Relaxed structures from a DFT study of these cases:
- tricarbonyl(cycloheptatriene)molybdenum adsorbed on a full inhibitor layer of ethanol (bound by EtOH → C2H5O* + ½ H2; 6.7 per nm²) on bare TiN(100)
- the reaction Mo(cht)(CO)3 → Mo(cht)(CO)2* + CO* (and then CO leaves to the gas; Mo(cht)(CO)3 = tricarbonyl(cycloheptatriene)molybdenum) at a full inhibitor layer of ethanol (bound by EtOH → C2H5O* + ½ H2; 6.7 per nm²) on bare TiN(100)
- the reaction Mo(cht)(CO)3 → C10H7MoO3* + H* (by C-H scission, on the surface's metal atoms; Mo(cht)(CO)3 = tricarbonyl(cycloheptatriene)molybdenum) at a full inhibitor layer of ethanol (bound by EtOH → C2H5O* + ½ H2; 6.7 per nm²) on bare TiN(100)
- the reaction [C2H5O]* + Mo(cht)(CO)3 → [C2H5O]Mo(cht)(CO)2* + CO (Mo(cht)(CO)3 = tricarbonyl(cycloheptatriene)molybdenum) at a full inhibitor layer of ethanol (bound by EtOH → C2H5O* + ½ H2; 6.7 per nm²) on bare TiN(100)
- tricarbonyl(cycloheptatriene)molybdenum adsorbed on a full inhibitor layer of ethanol (bound by EtOH → C2H5O* + ½ H2; 6.7 per nm²), less one molecule per cell, on bare TiN(100)
- the reaction Mo(cht)(CO)3 → Mo(cht)(CO)2* + CO* (and then CO leaves to the gas; Mo(cht)(CO)3 = tricarbonyl(cycloheptatriene)molybdenum) at a full inhibitor layer of ethanol (bound by EtOH → C2H5O* + ½ H2; 6.7 per nm²), less one molecule per cell, on bare TiN(100)
- the reaction Mo(cht)(CO)3 → C10H7MoO3* + H* (by C-H scission, on the surface's metal atoms; Mo(cht)(CO)3 = tricarbonyl(cycloheptatriene)molybdenum) at a full inhibitor layer of ethanol (bound by EtOH → C2H5O* + ½ H2; 6.7 per nm²), less one molecule per cell, on bare TiN(100)
- the reaction [C2H5O]* + Mo(cht)(CO)3 → [C2H5O]Mo(cht)(CO)2* + CO (Mo(cht)(CO)3 = tricarbonyl(cycloheptatriene)molybdenum) at a full inhibitor layer of ethanol (bound by EtOH → C2H5O* + ½ H2; 6.7 per nm²), less one molecule per cell, on bare TiN(100)

They can include metastable forms and reference structures, such as a clean host or a free molecule. Learned potentials proposed many of the starting structures, and made any amorphous part.

A slab (C32H63MoN80O14Ti80), relaxed in r2SCAN+rVV10 with the first 80 atoms held:
270
Lattice="13.3585 0 0 0 13.3585 0 0 0 30" pbc="T T F"
N 0 0 6
N 6.679 0 6
Ti 4.676 0.668 6
Ti 11.355 0.668 6
N 2.672 1.336 6
N 9.351 1.336 6
Ti 0.668 2.004 6
Ti 7.347 2.004 6
N 5.343 2.672 6
N 12.023 2.672 6
Ti 3.34 3.34 6
Ti 10.019 3.34 6
N 1.336 4.008 6
N 8.015 4.008 6
Ti 6.011 4.676 6
Ti 12.691 4.676 6
N 4.008 5.343 6
N 10.687 5.343 6
Ti 2.004 6.011 6
Ti 8.683 6.011 6
N 0 6.679 6
N 6.679 6.679 6
Ti 4.676 7.347 6
Ti 11.355 7.347 6
N 2.672 8.015 6
N 9.351 8.015 6
Ti 0.668 8.683 6
Ti 7.347 8.683 6
N 5.343 9.351 6
N 12.023 9.351 6
Ti 3.34 10.019 6
Ti 10.019 10.019 6
N 1.336 10.687 6
N 8.015 10.687 6
Ti 6.011 11.355 6
Ti 12.691 11.355 6
N 4.008 12.023 6
N 10.687 12.023 6
Ti 2.004 12.691 6
Ti 8.683 12.691 6
Ti 0 0 8.112
Ti 6.679 0 8.112
N 4.676 0.668 8.112
N 11.355 0.668 8.112
Ti 2.672 1.336 8.112
Ti 9.351 1.336 8.112
N 0.668 2.004 8.112
N 7.347 2.004 8.112
Ti 5.343 2.672 8.112
Ti 12.023 2.672 8.112
N 3.34 3.34 8.112
N 10.019 3.34 8.112
Ti 1.336 4.008 8.112
Ti 8.015 4.008 8.112
N 6.011 4.676 8.112
N 12.691 4.676 8.112
Ti 4.008 5.343 8.112
Ti 10.687 5.343 8.112
N 2.004 6.011 8.112
N 8.683 6.011 8.112
Ti 0 6.679 8.112
Ti 6.679 6.679 8.112
N 4.676 7.347 8.112
N 11.355 7.347 8.112
Ti 2.672 8.015 8.112
Ti 9.351 8.015 8.112
N 0.668 8.683 8.112
N 7.347 8.683 8.112
Ti 5.343 9.351 8.112
Ti 12.023 9.351 8.112
N 3.34 10.019 8.112
N 10.019 10.019 8.112
Ti 1.336 10.687 8.112
Ti 8.015 10.687 8.112
N 6.011 11.355 8.112
N 12.691 11.355 8.112
Ti 4.008 12.023 8.112
Ti 10.687 12.023 8.112
N 2.004 12.691 8.112
N 8.683 12.691 8.112
Ti 4.668 0.642 10.222
Ti 11.352 0.676 10.225
N 9.349 1.333 10.246
Ti 0.668 2.005 10.223
Ti 7.35 2.003 10.228
N 5.345 2.673 10.245
Ti 3.338 3.33 10.226
Ti 10.028 3.364 10.224
N 1.332 4.02 10.238
Ti 12.652 4.645 10.216
Ti 6.018 4.713 10.223
Ti 2.042 6.039 10.219
Ti 8.677 5.973 10.224
N 0.003 6.669 10.234
Ti 4.668 7.32 10.222
Ti 11.351 7.359 10.222
N 9.348 8.012 10.24
Ti 0.667 8.685 10.217
Ti 7.348 8.682 10.228
N 5.347 9.352 10.244
Ti 3.343 10.008 10.219
Ti 10.026 10.047 10.23
N 1.334 10.7 10.234
Ti 12.652 11.326 10.223
Ti 6.021 11.391 10.221
N 10.684 12.032 10.235
Ti 2.04 12.721 10.212
Ti 8.677 12.652 10.219
N 0.003 13.347 10.24
N 6.682 0.006 10.26
N 2.674 1.342 10.258
N 12.02 2.665 10.259
N 8.013 4 10.265
N 4.01 5.337 10.267
N 10.684 5.35 10.264
N 6.683 6.684 10.263
N 2.674 8.021 10.255
N 12.019 9.347 10.257
N 8.014 10.679 10.26
N 4.011 12.016 10.264
Ti 13.354 0.013 12.214
Ti 9.357 1.331 12.219
Ti 5.34 2.668 12.212
Ti 1.328 3.991 12.219
Ti -0.001 6.703 12.202
Ti 9.357 8.021 12.21
Ti 5.344 9.348 12.213
Ti 1.332 10.676 12.206
N 4.671 0.683 12.309
N 11.358 0.67 12.319
N 0.666 2.001 12.298
N 7.348 2.001 12.301
N 3.334 3.33 12.31
N 10.028 3.321 12.31
N 6.015 4.664 12.307
N 12.699 4.676 12.303
N 1.985 6.018 12.326
N 8.684 6.018 12.309
N 4.672 7.364 12.313
N 11.359 7.357 12.31
N 0.667 8.686 12.297
N 7.349 8.681 12.303
N 3.336 10.011 12.3
N 10.023 10.01 12.326
N 6.019 11.342 12.3
N 12.705 11.357 12.339
N 1.988 12.689 12.32
N 8.684 12.696 12.309
Ti 10.7 12.019 12.421
Ti 10.71 5.333 12.546
Ti 3.987 5.353 12.543
Ti 3.992 12.031 12.531
Ti 6.7 -0.001 12.569
Ti 2.665 1.341 12.59
Ti 12.024 2.653 12.596
Ti 8.009 4.001 12.57
Ti 6.694 6.678 12.574
Ti 2.67 8.036 12.581
Ti 12.027 9.348 12.595
Ti 8.006 10.685 12.582
H 10.742 12.114 14.187
O 4.022 11.856 14.342
O 6.685 0.096 14.366
O 2.564 1.317 14.389
O 12.114 2.636 14.402
O 8.047 3.887 14.366
O 3.991 5.202 14.355
O 10.733 5.471 14.368
O 6.666 6.785 14.379
O 2.556 8.05 14.397
O 12.152 9.33 14.4
O 8.028 10.559 14.378
H 0.212 4.897 14.709
H 1.32 3.48 14.847
H 4.43 9.898 14.775
H 4.281 3.264 14.947
H 10.484 7.423 14.935
H 0.751 7.423 15.143
H 6.178 1.875 15.229
C 4.57 4.286 15.248
H 5.662 4.375 15.174
H 2.088 6.248 15.212
H 9.079 6.348 15.191
C 10.175 6.412 15.25
H 6.239 8.624 15.158
H 8.571 8.761 15.182
C 4.626 10.907 15.182
H 5.71 11.076 15.182
H 4.96 0.589 15.318
H 8.511 2.111 15.276
C 0.506 4.044 15.323
C 1.832 7.303 15.342
H 4.951 7.409 15.289
H 0.562 9.851 15.297
H 9.79 10.048 15.258
H 0.908 0.738 15.447
C 6.034 0.795 15.39
C 8.626 3.196 15.436
H 9.703 3.414 15.444
C 6.036 7.562 15.362
C 8.717 9.839 15.36
C 12.834 9.978 15.438
H 12.618 11.056 15.385
C 2.007 0.666 15.502
H 2.278 12.964 15.457
C 12.66 3.162 15.575
H 11 0.777 16.004
H 11.89 3.761 16.077
H 12.93 2.333 16.242
H 0.89 4.431 16.27
H 10.922 11.871 16.542
H 2.978 10.775 16.561
C 4.048 10.978 16.58
C 6.576 0.394 16.749
H 6.898 3.4 16.712
C 7.967 3.612 16.738
H 3.022 4.41 16.749
C 4.102 4.537 16.668
C 10.651 6.177 16.671
H 11.742 6.206 16.719
C 6.543 7.201 16.745
C 8.213 10.213 16.739
H 7.648 0.594 16.815
C 2.516 1.3 16.781
H 3.607 1.292 16.792
H 7.61 7.41 16.837
C 2.153 7.745 16.755
H 12.651 8.336 16.818
C 12.406 9.397 16.771
H 7.149 9.993 16.837
H 2.183 2.333 16.867
H 8.096 4.683 16.897
H 6.385 6.141 16.942
H 3.225 7.658 16.94
H 1.86 8.781 16.929
H 11.323 9.494 16.887
H 8.362 11.278 16.913
H 6.418 12.687 16.92
C 10.715 0.551 17.029
H 10.315 5.206 17.042
H 4.347 5.551 16.983
H 4.2 11.968 17.015
H 4.525 10.238 17.229
H 10.258 6.95 17.337
H 10.681 2.626 17.429
H 4.576 3.835 17.359
C 10.664 12.545 17.351
H 6.071 0.951 17.542
H 1.629 7.112 17.477
H 6.014 7.778 17.508
H 8.748 9.65 17.51
H 8.393 3.073 17.585
H 12.901 9.903 17.6
H 2.167 0.752 17.655
C 10.491 1.656 17.867
O 1.07 11.837 18.028
C 0.218 12.531 18.379
C 10.449 11.95 18.631
H 10.586 10.876 18.668
C 13.269 1.89 19.005
O 0.549 2.85 19.024
Mo 12.101 0.294 19.076
C 10.157 1.673 19.259
H 10.094 2.659 19.706
C 10.142 12.554 19.846
C 9.999 0.603 20.13
H 10.082 11.9 20.706
C 12.969 0.001 20.806
H 9.832 0.852 21.171
O 0.136 13.204 21.823

A slab (C32H63MoN80O14Ti80), relaxed in r2SCAN+rVV10 with the first 80 atoms held:
270
Lattice="13.3585 0 0 0 13.3585 0 0 0 30" pbc="T T F"
N 0 0 6
N 6.679 0 6
Ti 4.676 0.668 6
Ti 11.355 0.668 6
N 2.672 1.336 6
N 9.351 1.336 6
Ti 0.668 2.004 6
Ti 7.347 2.004 6
N 5.343 2.672 6
N 12.023 2.672 6
Ti 3.34 3.34 6
Ti 10.019 3.34 6
N 1.336 4.008 6
N 8.015 4.008 6
Ti 6.011 4.676 6
Ti 12.691 4.676 6
N 4.008 5.343 6
N 10.687 5.343 6
Ti 2.004 6.011 6
Ti 8.683 6.011 6
N 0 6.679 6
N 6.679 6.679 6
Ti 4.676 7.347 6
Ti 11.355 7.347 6
N 2.672 8.015 6
N 9.351 8.015 6
Ti 0.668 8.683 6
Ti 7.347 8.683 6
N 5.343 9.351 6
N 12.023 9.351 6
Ti 3.34 10.019 6
Ti 10.019 10.019 6
N 1.336 10.687 6
N 8.015 10.687 6
Ti 6.011 11.355 6
Ti 12.691 11.355 6
N 4.008 12.023 6
N 10.687 12.023 6
Ti 2.004 12.691 6
Ti 8.683 12.691 6
Ti 0 0 8.112
Ti 6.679 0 8.112
N 4.676 0.668 8.112
N 11.355 0.668 8.112
Ti 2.672 1.336 8.112
Ti 9.351 1.336 8.112
N 0.668 2.004 8.112
N 7.347 2.004 8.112
Ti 5.343 2.672 8.112
Ti 12.023 2.672 8.112
N 3.34 3.34 8.112
N 10.019 3.34 8.112
Ti 1.336 4.008 8.112
Ti 8.015 4.008 8.112
N 6.011 4.676 8.112
N 12.691 4.676 8.112
Ti 4.008 5.343 8.112
Ti 10.687 5.343 8.112
N 2.004 6.011 8.112
N 8.683 6.011 8.112
Ti 0 6.679 8.112
Ti 6.679 6.679 8.112
N 4.676 7.347 8.112
N 11.355 7.347 8.112
Ti 2.672 8.015 8.112
Ti 9.351 8.015 8.112
N 0.668 8.683 8.112
N 7.347 8.683 8.112
Ti 5.343 9.351 8.112
Ti 12.023 9.351 8.112
N 3.34 10.019 8.112
N 10.019 10.019 8.112
Ti 1.336 10.687 8.112
Ti 8.015 10.687 8.112
N 6.011 11.355 8.112
N 12.691 11.355 8.112
Ti 4.008 12.023 8.112
Ti 10.687 12.023 8.112
N 2.004 12.691 8.112
N 8.683 12.691 8.112
Ti 4.671 0.64 10.221
Ti 11.351 0.676 10.226
N 9.349 1.332 10.247
Ti 0.664 2.005 10.222
Ti 7.349 2.002 10.229
N 5.345 2.673 10.244
Ti 3.339 3.332 10.223
Ti 10.028 3.364 10.224
N 1.331 4.02 10.237
Ti 12.652 4.645 10.216
Ti 6.019 4.712 10.223
Ti 2.041 6.039 10.218
Ti 8.677 5.973 10.224
N 0.003 6.67 10.234
Ti 4.668 7.32 10.222
Ti 11.351 7.361 10.221
N 9.348 8.013 10.24
Ti 0.668 8.686 10.216
Ti 7.349 8.683 10.228
N 5.347 9.353 10.245
Ti 3.344 10.01 10.221
Ti 10.025 10.048 10.231
N 1.333 10.7 10.234
Ti 12.651 11.327 10.223
Ti 6.021 11.392 10.223
N 10.683 12.033 10.236
Ti 2.041 12.719 10.212
Ti 8.675 12.652 10.222
N 0.002 13.347 10.24
N 6.682 0.006 10.261
N 2.673 1.342 10.256
N 12.019 2.665 10.258
N 8.014 4 10.265
N 4.01 5.337 10.266
N 10.684 5.35 10.264
N 6.683 6.685 10.262
N 2.675 8.022 10.255
N 12.019 9.348 10.257
N 8.013 10.68 10.262
N 4.011 12.016 10.265
Ti 13.353 0.015 12.215
Ti 9.357 1.33 12.22
Ti 5.341 2.671 12.213
Ti 1.327 3.992 12.217
Ti 0 6.703 12.201
Ti 9.357 8.023 12.212
Ti 5.345 9.348 12.212
Ti 1.332 10.677 12.205
N 4.671 0.684 12.309
N 11.358 0.672 12.32
N 0.662 2.003 12.298
N 7.347 2 12.302
N 3.333 3.332 12.305
N 10.028 3.322 12.31
N 6.017 4.664 12.305
N 12.699 4.677 12.305
N 1.985 6.017 12.326
N 8.683 6.019 12.307
N 4.672 7.363 12.311
N 11.361 7.359 12.307
N 0.668 8.687 12.296
N 7.349 8.681 12.302
N 3.338 10.012 12.306
N 10.023 10.01 12.329
N 6.017 11.343 12.308
N 12.705 11.357 12.338
N 1.987 12.689 12.315
N 8.683 12.697 12.312
Ti 10.7 12.018 12.424
Ti 10.71 5.335 12.539
Ti 3.985 5.354 12.535
Ti 3.992 12.029 12.548
Ti 6.695 0.002 12.581
Ti 2.67 1.344 12.559
Ti 12.022 2.656 12.603
Ti 8.011 3.998 12.575
Ti 6.696 6.674 12.568
Ti 2.669 8.033 12.577
Ti 12.028 9.346 12.588
Ti 8.006 10.685 12.592
H 10.753 12.116 14.189
O 6.663 0.112 14.376
O 2.542 1.314 14.369
O 12.096 2.646 14.409
O 8.052 3.889 14.367
O 4.003 5.181 14.351
O 10.725 5.499 14.362
O 6.658 6.795 14.376
O 2.563 8.029 14.392
O 12.175 9.332 14.4
O 8.032 10.561 14.384
O 3.993 11.876 14.355
H 0.178 4.911 14.745
H 4.375 3.21 14.77
H 10.442 7.472 14.835
H 1.278 3.492 14.896
H 4.276 9.922 14.89
H 0.71 0.795 15.128
H 5.695 4.36 15.134
H 6.251 8.677 15.062
H 0.656 9.859 15.144
H 6.255 1.924 15.217
C 4.608 4.215 15.17
H 2.091 6.221 15.196
H 9.063 6.383 15.165
C 10.159 6.471 15.204
H 0.777 7.424 15.196
H 4.915 7.507 15.165
H 1.969 12.893 15.185
C 1.783 0.608 15.315
H 4.962 0.712 15.322
C 5.998 7.629 15.293
H 8.573 8.793 15.25
H 9.796 10.082 15.284
C 4.514 10.934 15.258
H 5.606 11.047 15.285
H 12.741 11.097 15.255
C 6.048 0.857 15.391
H 8.573 2.201 15.401
C 0.461 4.059 15.364
C 1.862 7.279 15.351
C 8.722 9.876 15.392
C 12.942 10.019 15.351
C 8.65 3.298 15.483
H 9.717 3.554 15.476
C 12.609 3.179 15.595
H 11.171 0.725 16.107
H 11.826 3.779 16.075
H 12.867 2.354 16.272
H 0.833 4.444 16.316
H 3.016 4.121 16.621
C 4.091 4.292 16.593
C 10.663 6.324 16.627
H 2.824 10.99 16.6
C 3.909 11.108 16.637
C 2.156 1.045 16.715
H 11.754 6.378 16.651
C 6.409 7.305 16.715
C 12.605 9.527 16.746
H 11.216 11.836 16.689
C 6.566 0.448 16.756
H 7.644 0.61 16.829
H 6.925 3.494 16.77
C 7.975 3.786 16.752
H 8.026 4.874 16.804
C 2.251 7.694 16.756
C 8.218 10.298 16.756
H 3.226 0.902 16.877
H 1.925 2.098 16.873
H 6.176 6.267 16.95
H 3.321 7.541 16.906
H 7.481 7.456 16.858
H 12.865 8.474 16.856
H 2.025 8.745 16.938
H 11.531 9.624 16.922
H 7.151 10.091 16.857
H 8.377 11.367 16.898
H 6.369 12.749 16.937
H 4.293 5.272 17.027
H 4.13 12.097 17.04
C 10.798 0.494 17.102
H 10.354 5.369 17.057
H 4.569 3.531 17.215
H 10.266 7.125 17.255
H 4.308 10.358 17.324
H 10.576 2.571 17.445
H 5.876 7.948 17.421
C 10.816 12.5 17.444
H 1.616 0.455 17.455
H 6.075 1.031 17.54
H 1.713 7.091 17.492
H 8.745 9.754 17.545
H 13.146 10.099 17.503
H 8.452 3.366 17.638
C 10.395 1.598 17.882
C 10.471 11.897 18.7
H 10.677 10.836 18.773
O 1.072 11.78 19.041
C 13.134 1.882 19.128
O 0.437 2.82 19.061
C 0.156 12.484 19.093
C 9.911 1.606 19.22
Mo 11.944 0.294 19.311
H 9.734 2.588 19.645
C 9.958 12.492 19.845
C 9.697 0.533 20.081
H 9.814 11.843 20.7
H 9.389 0.782 21.088
C 12.538 0.268 21.177
O 12.916 0.23 22.268

A slab (C32H63MoN80O14Ti80, net moment 1 μB), relaxed in r2SCAN+rVV10 with the first 80 atoms held:
270
Lattice="13.3585 0 0 0 13.3585 0 0 0 30" pbc="T T F"
N 0 0 6
N 6.679 0 6
Ti 4.676 0.668 6
Ti 11.355 0.668 6
N 2.672 1.336 6
N 9.351 1.336 6
Ti 0.668 2.004 6
Ti 7.347 2.004 6
N 5.343 2.672 6
N 12.023 2.672 6
Ti 3.34 3.34 6
Ti 10.019 3.34 6
N 1.336 4.008 6
N 8.015 4.008 6
Ti 6.011 4.676 6
Ti 12.691 4.676 6
N 4.008 5.343 6
N 10.687 5.343 6
Ti 2.004 6.011 6
Ti 8.683 6.011 6
N 0 6.679 6
N 6.679 6.679 6
Ti 4.676 7.347 6
Ti 11.355 7.347 6
N 2.672 8.015 6
N 9.351 8.015 6
Ti 0.668 8.683 6
Ti 7.347 8.683 6
N 5.343 9.351 6
N 12.023 9.351 6
Ti 3.34 10.019 6
Ti 10.019 10.019 6
N 1.336 10.687 6
N 8.015 10.687 6
Ti 6.011 11.355 6
Ti 12.691 11.355 6
N 4.008 12.023 6
N 10.687 12.023 6
Ti 2.004 12.691 6
Ti 8.683 12.691 6
Ti 0 0 8.112
Ti 6.679 0 8.112
N 4.676 0.668 8.112
N 11.355 0.668 8.112
Ti 2.672 1.336 8.112
Ti 9.351 1.336 8.112
N 0.668 2.004 8.112
N 7.347 2.004 8.112
Ti 5.343 2.672 8.112
Ti 12.023 2.672 8.112
N 3.34 3.34 8.112
N 10.019 3.34 8.112
Ti 1.336 4.008 8.112
Ti 8.015 4.008 8.112
N 6.011 4.676 8.112
N 12.691 4.676 8.112
Ti 4.008 5.343 8.112
Ti 10.687 5.343 8.112
N 2.004 6.011 8.112
N 8.683 6.011 8.112
Ti 0 6.679 8.112
Ti 6.679 6.679 8.112
N 4.676 7.347 8.112
N 11.355 7.347 8.112
Ti 2.672 8.015 8.112
Ti 9.351 8.015 8.112
N 0.668 8.683 8.112
N 7.347 8.683 8.112
Ti 5.343 9.351 8.112
Ti 12.023 9.351 8.112
N 3.34 10.019 8.112
N 10.019 10.019 8.112
Ti 1.336 10.687 8.112
Ti 8.015 10.687 8.112
N 6.011 11.355 8.112
N 12.691 11.355 8.112
Ti 4.008 12.023 8.112
Ti 10.687 12.023 8.112
N 2.004 12.691 8.112
N 8.683 12.691 8.112
Ti 4.668 0.642 10.222
Ti 11.352 0.676 10.225
N 9.349 1.333 10.246
Ti 0.668 2.005 10.223
Ti 7.35 2.003 10.228
N 5.345 2.674 10.245
Ti 3.337 3.331 10.226
Ti 10.028 3.365 10.224
N 1.331 4.02 10.238
Ti 12.652 4.646 10.216
Ti 6.017 4.713 10.223
Ti 2.042 6.039 10.219
Ti 8.677 5.973 10.225
N 0.003 6.67 10.235
Ti 4.668 7.32 10.223
Ti 11.351 7.36 10.222
N 9.348 8.012 10.24
Ti 0.667 8.685 10.217
Ti 7.348 8.682 10.228
N 5.347 9.352 10.244
Ti 3.343 10.008 10.22
Ti 10.026 10.047 10.23
N 1.333 10.7 10.234
Ti 12.651 11.326 10.222
Ti 6.021 11.391 10.221
N 10.684 12.032 10.234
Ti 2.04 12.721 10.212
Ti 8.677 12.652 10.219
N 0.002 13.347 10.24
N 6.681 0.007 10.26
N 2.673 1.342 10.257
N 12.02 2.665 10.258
N 8.013 4 10.264
N 4.009 5.337 10.267
N 10.684 5.35 10.264
N 6.682 6.685 10.263
N 2.674 8.021 10.255
N 12.019 9.347 10.257
N 8.014 10.68 10.26
N 4.011 12.016 10.264
Ti 13.354 0.013 12.214
Ti 9.357 1.331 12.219
Ti 5.339 2.668 12.212
Ti 1.328 3.992 12.22
Ti -0.001 6.703 12.202
Ti 9.357 8.021 12.211
Ti 5.344 9.349 12.213
Ti 1.331 10.676 12.206
N 4.671 0.684 12.309
N 11.358 0.671 12.319
N 0.666 2.001 12.298
N 7.347 2.001 12.301
N 3.333 3.331 12.31
N 10.028 3.321 12.31
N 6.014 4.664 12.307
N 12.699 4.677 12.302
N 1.985 6.019 12.326
N 8.684 6.019 12.309
N 4.672 7.365 12.313
N 11.359 7.357 12.31
N 0.666 8.687 12.297
N 7.349 8.681 12.302
N 3.336 10.012 12.3
N 10.023 10.01 12.326
N 6.019 11.343 12.3
N 12.705 11.357 12.338
N 1.987 12.689 12.32
N 8.684 12.697 12.308
Ti 10.7 12.019 12.421
Ti 10.71 5.333 12.548
Ti 3.987 5.353 12.544
Ti 3.992 12.031 12.533
Ti 6.7 0 12.571
Ti 2.664 1.341 12.592
Ti 12.024 2.654 12.598
Ti 8.009 4.001 12.572
Ti 6.694 6.678 12.576
Ti 2.67 8.036 12.582
Ti 12.027 9.348 12.597
Ti 8.006 10.685 12.584
H 10.74 12.114 14.184
O 4.022 11.856 14.342
O 6.682 0.098 14.366
O 2.562 1.315 14.388
O 12.115 2.641 14.401
O 8.047 3.886 14.367
O 3.992 5.202 14.355
O 10.731 5.474 14.368
O 6.665 6.787 14.379
O 2.556 8.05 14.397
O 12.153 9.334 14.4
O 8.029 10.559 14.378
H 0.214 4.9 14.712
H 4.428 9.899 14.779
H 4.28 3.263 14.947
H 1.321 3.481 14.85
H 10.483 7.425 14.935
H 0.752 7.425 15.147
H 6.179 1.878 15.229
C 4.569 4.285 15.249
H 5.661 4.374 15.175
H 2.088 6.249 15.216
H 9.079 6.35 15.192
H 6.239 8.626 15.158
H 8.572 8.764 15.189
C 4.623 10.909 15.185
H 5.708 11.078 15.186
H 4.958 0.594 15.317
H 8.511 2.112 15.279
C 0.506 4.046 15.326
C 10.175 6.415 15.251
C 1.833 7.305 15.345
H 4.951 7.411 15.29
H 0.562 9.857 15.297
H 9.79 10.052 15.262
H 0.902 0.741 15.443
C 6.032 0.798 15.391
C 8.626 3.197 15.438
H 9.702 3.416 15.446
C 6.036 7.564 15.363
C 8.717 9.843 15.364
C 12.835 9.982 15.439
H 12.616 11.059 15.388
C 2.001 0.665 15.502
H 2.269 12.963 15.456
C 12.66 3.165 15.576
H 10.982 0.773 16.001
H 11.889 3.764 16.076
H 12.927 2.335 16.244
H 0.89 4.431 16.273
H 10.886 11.866 16.536
H 2.973 10.782 16.563
C 4.044 10.983 16.582
C 6.573 0.397 16.749
H 6.899 3.4 16.715
C 7.967 3.614 16.74
C 4.101 4.537 16.669
C 10.652 6.179 16.672
H 11.743 6.208 16.719
C 6.543 7.203 16.746
C 8.213 10.22 16.742
H 7.645 0.595 16.817
C 2.508 1.297 16.782
H 3.599 1.285 16.798
H 3.021 4.41 16.75
H 7.61 7.411 16.838
C 2.156 7.749 16.757
H 12.655 8.338 16.819
C 12.408 9.399 16.773
H 7.149 9.997 16.842
H 2.178 2.331 16.868
H 8.095 4.686 16.897
H 6.385 6.144 16.943
H 3.228 7.663 16.94
H 1.863 8.785 16.93
H 11.326 9.496 16.891
H 8.36 11.286 16.913
H 6.413 12.69 16.92
C 10.711 0.55 17.031
H 10.316 5.209 17.042
H 4.347 5.55 16.984
H 4.196 11.974 17.015
H 4.519 10.244 17.233
H 10.26 6.952 17.338
C 10.647 12.542 17.348
H 10.669 2.625 17.416
H 4.574 3.834 17.359
H 6.067 0.954 17.542
H 1.634 7.117 17.48
H 6.014 7.781 17.509
H 8.75 9.662 17.515
H 8.395 3.077 17.587
H 12.905 9.906 17.6
H 2.153 0.75 17.654
C 10.485 1.657 17.86
O 1.078 11.824 18.063
C 0.234 12.53 18.413
C 10.481 11.958 18.643
H 10.627 10.886 18.685
C 13.285 1.912 19.027
O 0.56 2.876 19.037
Mo 12.132 0.309 19.112
C 10.188 1.679 19.264
H 10.128 2.666 19.708
C 10.174 12.562 19.856
C 10.032 0.613 20.139
H 10.124 11.91 20.719
C 13.001 0.031 20.832
H 9.869 0.864 21.18
O 0.178 13.245 21.847
